Computed values

* HfHCpCl2 adsorbed on Hf/N-terminated HfN(100): RPBE//rev-vdW-DF2 (remark: the same calculation in rev-vdW-DF2 missed its lab check) formation energy w.r.t. Hf(s) + CH4(g) + HCl(g) + H2(g) 0.77 eV
* adsorbed CH3CHC on Rh(100): optB88-vdW//rev-vdW-DF2 (remark: the same calculation in rev-vdW-DF2 missed its lab check) formation energy relative to CH4(g) and H2(g) 1.91 eV
* Ge on Si's site near the interface of HfO2/SiO2 on Si(001), 1.2 Å into the amorphous SiO2 from interface 2, the first interface of SiO2 with HfO2, at a site bonded to 4 O, Fermi level at the VBM of Si, against Ge and Si: r2SCAN (remark: one site in one model; includes a wider rearrangement of the stack; not checked against measurements) defect formation energy in charge state -1 4.74 eV, defect formation energy in charge state -2 4.50 eV
* Ir(cyclo[CCHCHCHCH])(cod) adsorbed on Ir(100), cod: 1,5-cyclooctadiene: r2SCAN+rVV10//rev-vdW-DF2 (remark: the same calculation in rev-vdW-DF2 missed its lab check; an adsorbate's ring lies on the surface, and has nearly left its metal) formation energy E_f with respect to solid iridium and gaseous CH4 and H2 10.62 eV
* CH3CC adsorbed on Al/Rh-terminated RhAl(110) precovered with 4.9 AlCl per nm², 1.01 nm² cell: rev-vdW-DF2 (remark: this method missed its lab check on clean surfaces) formation energy relative to CH4(g) and H2(g) 3.95 eV, coverage-induced change in adsorption energy from the clean surface (positive if weaker) 0.49 eV
* interstitial H near the interfaces of the ZrO2/SiO2 stack on Si(001), 0.7 Å into the amorphous SiO2 from interface 2, the first interface of SiO2 with ZrO2, bonded to 1 O at charge +1, bonded to 1 Si at charge -1, Fermi level at the VBM of Si, against H2 molecules: HSE06 (remark: one site in one model; not checked against measurements) defect formation energy in charge state +1 -0.50 eV
* interstitial F in amorphous InGaZnO4 (cooled at 270 K/ps), at a site where it rests at charge -1 as a fluoride ion, with F bonded to Ga at 1.97 Å, In at 2.18 Å, Fermi level at the conduction band minimum, against ½F2: r2SCAN (remark: a learned potential made the glass; not checked against measurements; one site in one model) formation energy in charge state -1 -3.33 eV
* O-vacancy defect near the interface of an amorphous HfO2 film on amorphous Al2O3, 3.0 Å into the amorphous Al2O3 from interface 1, at a site bonded to 3 Al, Fermi level at the VBM of amorphous HfO2, against O2 molecules: r2SCAN (remark: one site in one model; a lower structure may be missing; not checked against measurements) defect formation energy in charge state +2 -0.44 eV
* interstitial O near the interface of amorphous HfO2 on amorphous SiO2, 3.4 Å into the amorphous HfO2 from interface 2, bonded to 2 O at charge +2, bonded to 4 Hf at charge -2, Fermi level at the VBM of amorphous HfO2, against O2 molecules: r2SCAN (remark: one site in one model; not checked against measurements) defect formation energy in charge state 0 0.72 eV, defect formation energy in charge state -1 2.42 eV
* interstitial oxygen in amorphous gallium zinc oxide (Ga:Zn = 1:1), at a site where it rests at charge 0 as a peroxide ion, with O bonded to Ga at 1.93 Å, Zn at 2.02 Å, and O bonded to Zn at 1.96 Å, Zn at 1.96 Å, Fermi level at the conduction band minimum, against ½O2: HSE06 (remark: a learned potential made the glass; not checked against measurements, and a related check on crystals missed; a single hole may be bound too weakly; one site in one model; may include the glass's own relaxation) formation energy in charge state -1 0.17 eV
* HCOO on EtCp-precovered Mo(110) (2.3 EtCp/nm²), 1.75 nm² cell: rev-vdW-DF2 (remark: this method missed its lab check on clean surfaces) formation energy referenced to gas-phase H2O, CH4 and H2 -0.09 eV
* interstitially incorporated C close to where the SiO2 film meets the 4H-SiC(1-100) substrate, 1.0 Å into the amorphous SiO2 from interface 2, bonded to 1 C + 1 O at charge +2, bonded to 1 C + 1 O + 1 Si at charge -2, Fermi level at the VBM of 4H-SiC, against graphite: HSE06 (remark: one site in one model; not converged with the cell's size; not checked against measurements) defect formation energy in charge state -2 9.20 eV
* In_i near the a-Al2O3/a-InGa3Zn2O8 interface, 2.8 Å into the amorphous InGa3Zn2O8 from interface 1, bonded to 6 O at charge +3, bonded to 1 Ga + 3 O at charge +1, Fermi level at the VBM of amorphous InGa3Zn2O8, against tetragonal In: HISS (remark: one site in one model; a hybrid's energy for a metal is a doubtful reference; not checked against measurements) defect formation energy in charge state +2 -4.97 eV, defect formation energy in charge state +1 -1.84 eV
* SiH3 adsorbed on (112)-oriented, Si-terminated tetragonal MoSi2 after prior adsorption of 4.8 Cl atoms/nm², 1.24 nm² cell: RPBE//rev-vdW-DF2 (remark: the same calculation in rev-vdW-DF2 missed its lab check on clean surfaces; the surface itself rearranges; the layer rearranges into a higher form than its reference, and a lower one may exist) formation energy relative to SiH4(g) and H2(g) 0.44 eV, coverage-induced change in adsorption energy from the clean surface (positive if weaker) 0.95 eV
* CHOH on O-precovered Ru(10-15) (8.9 O/nm²), 1.35 nm² cell: rev-vdW-DF2 (remark: this method missed its lab check on clean surfaces; the search may have missed a lower arrangement of the layer) formation energy referenced to gas-phase CH4, H2O and H2 1.32 eV, coverage-induced change in adsorption energy from the clean surface (positive if weaker) 0.46 eV
* an O vacancy near the interface of Al2O3 on Si(001), 0.5 Å into the amorphous Al2O3 from interface 2, the lower (001) face of Si against Al2O3, at a site bonded to 1 Al + 1 Si, Fermi level at the VBM of Si, against O2 molecules: HISS (remark: one site in one model; not checked against measurements) defect formation energy in charge state 0 5.19 eV
* a-In-Ga-Zn-O (In:Ga:Zn = 1:1:2) containing an F_i defect, at a site where it rests at charge -1 as a fluoride ion, with F bonded to Zn at 1.95 Å, Ga at 2.00 Å, Zn at 2.47 Å, Fermi level at the conduction band minimum, against ½F2: HSE06 (remark: a learned potential made the glass; not checked against measurements; one site in one model) formation energy in charge state -1 -2.89 eV
* substitutional hydrogen on an oxygen site, H_O, in amorphous indium aluminum zinc oxide (In:Al:Zn = 3:1:2), mean over sites, Fermi level at the conduction band minimum, against ½O2 and ½H2: HSE06 (remark: a learned potential made the glass; not checked against measurements) formation energy in charge state +1 3.19 eV
* interstitial hydrogen in amorphous indium magnesium oxide (In:Mg = 5:1), mean over sites, Fermi level at the conduction band minimum, against ½H2: HSE06 (remark: a learned potential made the glass; not checked against measurements) formation energy in charge state +1 -1.08 eV, q = -1 formation energy (hydride-only data for q = -1) 1.54 eV
* Zr(CH3)Cl3 at Al-terminated ZrAl3(110) (D0₂₃ phase): rev-vdW-DF2 (remark: this method missed its lab check) formation energy w.r.t. Zr(s) + CH4(g) + HCl(g) + H2(g) -5.85 eV
* one added water molecule (whole or as two hydroxyls) in amorphous Ga-Zn oxide (Ga:Zn = 2:1), at a site beside a void where it rests at charge 0 as a whole molecule, with O bonded to Zn at 2.05 Å, Fermi level at the conduction band minimum, against water vapour: HSE06 (remark: a learned potential made the glass; not checked against measurements, and a related check on crystals missed; without dispersion; one site in one model) formation energy in charge state 0 -0.62 eV
* interstitial H near Si3N4 on polar Al0.25Ga0.75N faces, 0.1 Å into the amorphous Si3N4 from interface 2, the N face, (000-1), of Al0.25Ga0.75N against Si3N4, bonded to 1 N at charge +1, bonded to 1 Si at charge -1, Fermi level at the VBM of Al0.25Ga0.75N, against H2 molecules: r2SCAN (remark: one site in one model; not checked against measurements) defect formation energy in charge state +1 -2.80 eV, defect formation energy in charge state -1 2.38 eV
* O_i near the a-Al2O3/a-In3GaZn2O8 interface, 0.3 Å into the amorphous Al2O3 from interface 1, bonded to 3 Al at charge 0, bonded to 3 Al + 1 In at charge -2, Fermi level at the VBM of amorphous In3GaZn2O8, against O2 molecules: HISS (remark: one site in one model; not checked against measurements) defect formation energy in charge state -2 6.22 eV
* adsorbed SiF on Pt(111): RPBE//rev-vdW-DF2 (remark: the same calculation in rev-vdW-DF2 missed its lab check) formation energy referenced to gas-phase HF, SiH4 and H2 -2.96 eV